cubic AlIr (Pm-3m), substrate-free layer, 5.08 nm thick, parallel to the (110) plane, number of atomic layers N = 24; PBEsol on rescaled r2SCAN geometries (remark: this method missed its lab check on elements' work functions); work function: 5.13 eV
C (Fd-3m), interstitial C next to interstitial H, charge 0, Cs symmetry, local vibrational mode: the 5th highest of 7, mostly of atoms other than the defect's H and C; DFT-r2SCAN; share of the mode's kinetic energy (on a C 1.31 Å from the defect's C): 0.48; share of the mode's kinetic energy (on a nearby C, the higher in share of 2 such): 0.26; share of the mode's kinetic energy (on a nearby C, the lower in share of 2 such): 0.16; share of the mode's kinetic energy (on the defect's H): 0.06
aqueous reaction of HF with SiF3–NHSi(NH2)3 (a molecular model of silicon nitride) to cleave the Si–N linkage, 3 added explicit waters, c(etchant) = 1 mol/L, along the associative path; PBE0-D3(BJ)/SMD//B3LYP-D4 (remark: this method missed its lab check; the change with temperature is unreliable; another path, with a much lower barrier, may be taken instead; ωB97M-V's Si-N barriers are far below those from measured etch rates); log10 of the Eyring rate per bond in s⁻¹ (80 °C, 1 mol/L of etchant): 6.0
amorphous indium gallium zinc oxide with an atomic ratio of In:Ga:Zn = 10:1:1, O atom (of a hydroxyl; neighbours In at 2.19 Å (which has 6 O), In at 2.39 Å (6 O), In at 2.42 Å (6 O); H at 0.972 Å; 0.97 Å from the defect) at interstitial H (charge -1; as a hydroxyl; nearest metals In at 2.5 Å, In at 2.6 Å, In at 2.7 Å, In at 2.7 Å and In at 3.0 Å); HSE06 ΔSCF on r2SCAN geometries (remark: a learned potential made the glass; it may ionize in a larger cell; metals trap two of the electrons, and in HSE06 such forms are almost never as stable as charge +1; includes a lasting rearrangement of the glass; without the cell's charged background, about 0.2 eV higher per unit of positive charge); core-level O 1s binding-energy shift (relative to its element's mean in the defect-free film): 1.04 eV